{"formula": "Zn2GaO2N", "sg": "Cmc21", "case": "holes", "xc": "r2SCAN + spin-orbit coupling", "(S²σ/τ)_max at T = 300 K [×10¹⁰ W/(m K² s)]": 14, "(S²σ/τ)_max at T = 600 K [×10¹⁰ W/(m K² s)]": 37, "(S²σ/τ)_max at T = 900 K [×10¹⁰ W/(m K² s)]": 52}